{"formula": "Mn₆Co₅Ni", "sg": "Immm", "case": "(001) facet, thickness t = 18.0 Å", "xc": "BEEF-vdW", "calculated bandgap [eV]": 0.00}
{"formula": "Nb₅Pd₄Au", "sg": "P4/mmm", "xc": "DFT-HSE06", "calculated bandgap [eV]": 0.00}
{"formula": "Z-phase TaCrN", "case": "(100) facet, thickness t = 12.0 Å", "xc": "DFT-PBEsol", "calculated bandgap [eV]": 0.00}
{"formula": "Mg2AgInSe4", "sg": "Cm", "case": "(010) surface, 6.4 Å film", "xc": "BLYP", "calculated bandgap [eV]": 0.90}
{"formula": "Pt₃Ag₂", "sg": "R3̄m", "xc": "r2SCAN+SOC", "calculated bandgap [eV]": 0.00}
{"formula": "PbClI", "sg": "P3m1", "case": "sheet, 2 layers", "xc": "DFT-HSE06", "calculated bandgap [eV]": 3.59}
{"formula": "Pb₂SnS₃", "case": "slab cut parallel to the (100) plane, approximately 8 Å thick, {110} in cubic notation, with mercury replacing the outermost lead", "xc": "rVV10", "calculated bandgap [eV]": 0.35}
{"formula": "AlHfNbO₆", "sg": "P4₂nm", "case": "(100) facet, thickness t = 9.3 Å", "xc": "r2SCAN+rVV10", "calculated bandgap [eV]": 3.12}
{"formula": "Ta₄In", "sg": "C2/m", "xc": "DFT-r2SCAN", "calculated bandgap [eV]": 0.00}
{"formula": "Ga₃PAs₂", "sg": "C2", "case": "(100) facet, thickness t = 17.8 Å", "xc": "DFT-PBEsol", "calculated bandgap [eV]": 0.80}
{"formula": "MgHgS₂", "case": "slab cut parallel to the (010) plane, about 9 Å thick, orientation given in the ordered crystal's axes, with zinc in place of the outermost mercury", "xc": "HISS+SOC", "calculated bandgap [eV]": 3.41}
{"formula": "YCuW₂O₈", "sg": "P1̄", "xc": "evGW0@r2SCAN", "calculated bandgap [eV]": 2.50}